| Compound | Space group | Case | Method | Remark | Result |
|---|---|---|---|---|---|
| the reaction CH2NC* → CH2* + CN* on N-terminated ε-TaN(10-11) | - | - | r²SCAN+rVV10//rev-vdW-DF2 | the same calculation in rev-vdW-DF2 missed its lab check | forward activation barrier from the adsorbed reactant 0.91 eV |
| amorphous TiO2 surface with an OH density of 4.1 nm⁻² | - | reaction HfCp(NMe2)3 → Hf(C5H5)(NMe2)2* + NMe2* (HfCp(NMe2)3 = (cyclopentadienyl)tris(dimethylamido)hafnium), in-plane cell area 1.46 nm² | rev-vdW-DF2//r²SCAN+rVV10 | r2SCAN+rVV10 missed its lab check on barriers; a higher saddle may lie on the way; one patch of a glass that a learned potential made; the adsorbed molecule has a nearly broken bond | E_a from the adsorbed state 0.05 eV |
| monoclinic HfO2 | - | titanium in an interstitial position (Ti_i), charge +1, spin 1/2, about Ci symmetry, nucleus: O with 1 Ti at 2.02 Å and 3 Hf at 2.15 to 2.17 Å, 2.02 Å from the atom with the most spin, mean of 2 alike | PBEsol on HSE06 geometries | - | isotropic hyperfine parameter a for ¹⁷O 1.94 MHz; anisotropic ¹⁷O hyperfine coupling constant b (A∥ = a + 2b) -3.90 MHz; ¹⁷O quadrupole coupling constant 1.01 MHz; Voronoi atomic spin population ρ 0.037 electrons |
| C | Fd-3m, cubic | sodium in an interstitial position (Na_i) | r²SCAN | - | r_min(Na–C), charge state q = +1 1.72 Å; r_min(Na–C), charge state q = 0 1.72 Å |
| the gas-phase dissociative ionization e⁻ + RhHF2 → RhF2 + H⁺ + 2 e⁻ | - | - | B2GP-PLYP-D3(BJ)//ωB97X-D3(BJ) | not checked against measurements | 0 K thermochemical limit for the reaction 15.55 eV |
| reactant complex of the gas-phase reaction HfCpCl3 + Si(OH)3(Si(OH)3) → Hf(Si(OH)3)CpCl2 + SiCl(OH)3 | - | singlet; second reactant: a molecular model of an oxygen vacancy, which is an Si-Si bond; surface modeled: silica | r²SCAN-D4//ωB97X-D3(BJ) | not checked against measurements | enthalpy change from the free reactants at 298 K -93.9 kJ/mol |
| bare Mo(110) | - | bis(ethylcyclopentadienyl)ruthenium adsorbed on a full inhibitor layer of ethanol (bound by EtOH → C2H5O* + ½ H2; 5.9 per nm²), less one molecule per cell,, 1.54 nm² cell | rev-vdW-DF2//r²SCAN+rVV10 | not checked against measurements; the reference layer relaxed to a lower form | adsorption energy for molecular (undissociated) adsorption, negative if favourable -0.58 eV |
| gaseous W(OH)4⁻ | - | doublet, anion of: tetrahydroxotungsten | ωB97X-D3(BJ) | - | W–O distance (center to ligand) 1.970 Å; smallest ∠(O–W–O) 90 deg; widest O–W–O angle 180 deg |
| InGaZnO4 with an amorphous structure | - | Zn atom (with a share of the trapped electrons; neighbours O at 1.98, 1.99 and 2.17 Å; nearest metal In at 2.57 Å; 1.68 Å from the defect) at an O vacancy (charge 0; the missing O was bonded to 3 In and 1 Zn; nearest metals In at 1.7 Å, Zn at 1.7 Å, In at 2.3 Å, In at 2.6 Å and Ga at 3.6 Å) | r²SCAN ΔSCF | not checked against measurements; a learned potential made the glass | XPS chemical shift ΔE_b of the Zn 2p level relative to its mean in the defect-free film 0.51 eV |
| β-Si3N4 | P63/m, hexagonal | pair made of carbon incorporated on the silicon sublattice and boron incorporated on the silicon sublattice (C_Si–B_Si), charge 0, spin 1/2, about C1 symmetry, nucleus: C with 3 N at 1.34 to 1.44 Å, part of the defect, 2.57 Å from the atom with the most spin | r²SCAN on HSE06 geometries | - | Voronoi atomic spin population ρ -0.001 electrons |
| Ga2O3 with an amorphous structure | - | O atom (bonded to 3 Ga; 2.63 Å from the defect) at interstitial H (charge -1; as H on metal; nearest metals Ga at 1.6 Å, Ga at 2.1 Å, Ga at 2.8 Å, Ga at 2.8 Å and Ga at 3.5 Å) | r²SCAN | not checked against measurements; a learned potential made the glass; usually not the lowest form at this charge; without the cell's charged background, about 0.2 eV higher per unit of positive charge; with the core hole its sign may differ | initial-state oxygen 1s core-electron binding energy minus its mean value in the film without defects 0.36 eV; initial-state chemical shift of the O 1s XPS binding energy from the same atom's defect-free value -0.30 eV |
| amorphous In-Ga mixed oxide with a molar In-to-Ga ratio of 3:1 | - | In atom (bonded to 6 O; to 7 O without the defect; 3.97 Å from the defect) at interstitial H (charge -1; as H on metal; nearest metals In at 1.8 Å, In at 2.1 Å, In at 3.1 Å, In at 3.5 Å and In at 3.7 Å) | LAK on r²SCAN geometries | such values missed their lab check, which had only other elements; a learned potential made the glass; usually not the lowest form at this charge | ¹¹⁵In quadrupolar coupling constant C_Q -96 MHz |